First-principles data

Crystal, Space group, Case, Theory, Electronic density of states near the Fermi level (within about 0.4 eV) [states/eV per atom]
trigonal MoN, P3m1, "vanadium-for-Mo substitution, 1-in-18 replacement", HSEsol, 0.425
tetragonal TaRh₂Ga, P4/mmm, "neutral vacant Rh site, 32-site supercell", SOGGA, 0.512